formula, space group, case, theory, remark, result
Ge2PbSiN4O2, No. 1, -, GGA-PBEsol, -, mass per unit volume 5.302 g/cc; mean nearest-neighbour distance 1.779 Å; length of lattice vector a 5.197 Å; unit cell dimension b 5.619 Å; c lattice constant 5.645 Å; mean Si–neighbor distance (4 nearest neighbors) 1.717 Å
Si4Ge3Sn, No. 156, "neutral Ge vacancy (site 2 of 3), 32 atoms per supercell", r²SCAN, -, electronic density of states near the Fermi level (within about 0.4 eV) 0.116 states/eV per atom
SnPt2Se6, No. 148, -, r²SCAN+rVV10, -, calculated band gap 0.00 eV
corundum-type titanium(III) oxide, No. 167, "(0001)-oriented surface, film thickness 4.6 Å", GGA-PBE, doubtful: it includes the strain energy of another functional's geometry, surface energy per unit area 1.10 J/m²